When Hg4CdS3Te2 in Cm is calculated with SevenNet-l3i5 (machine-learned potential), the elastic Debye temperature θ_D is 142.9 K.

When ZnMg3O4 in P3m1 (uniaxial strain ε = +1% along [0001]) is calculated with PBEsol0, the calculated band gap is 4.42 eV.

We ran r²SCAN on CdMgPt2Al in I-4m2 and found that its heat of formation is -0.64 eV per atom.

When AlZnCuNi in F-43m is calculated with HSE06, the B_0 is 139 GPa.

When In2Zn in I4/mcm is calculated with LDA, the V/N is 20.8 Å3/atom.

When GaLaOTe2 in Pca2_1 is calculated with SevenNet-l3i5 (machine-learned potential), the B_0 is 39 GPa.

When CuHg2GaTeS3 in Cm is calculated with HSEsol, the calculated band gap is 0.83 eV.

We ran GAM on PtY2Te in R-3m and found that its DOS within ~0.2 eV of E_F is 0.570 states/eV per atom, its avg. Fermi velocity v_F is 3.500 10⁵ m/s, its Drude plasma energy ħω_p averaged over directions is 2.857 eV, its free-carrier plasma energy in the ab plane is 2.577 eV, its bare c-axis plasma frequency ω_p,c is 3.348 eV and its directionally averaged resistivity–mean free path product is 25.63 10⁻¹⁶ Ω m².